{"formula": "low-density amorphous InGaZnO4 (5.24 g/cm³)", "case": "Zn atom (bonded to 4 O at 1.87 to 2.13 Å), defect-free, quenched sample 7", "xc": "HSE06 on r²SCAN geometries", "remark": "such values missed their lab check; a learned potential made the glass; the sign means little, as η is near 1", "⁶⁷Zn quadrupolar coupling constant C_Q [MHz]": -29.2}